Simulation summary

formula, case, functional, remark, average magnitude of C_Q(⁶⁷Zn) over 8 such Zn sites [MHz], smallest magnitude of C_Q = e²qQ/h for ⁶⁷Zn among 8 sites where the species is Zn [MHz], "unsigned ⁶⁷Zn QCC (C_Q), max. over 8 Zn sites [MHz]", variability (1 SD) in the magnitude of the ⁶⁷Zn QCC (C_Q) across 8 Zn-occupied sites [MHz]
amorphous InGaZnO4 with a low mass density of 5.24 g cm⁻³, nearest metal to an H on metal at an O vacancy holding one H (charge -1; with two electrons trapped on metals), HSE06 on r2SCAN geometries, such values missed their lab check; a learned potential made the glass; some sites may ionize in a larger cell; most sites are probably less stable than at charge +1, 29.1, 16.6, 52.8, 12.9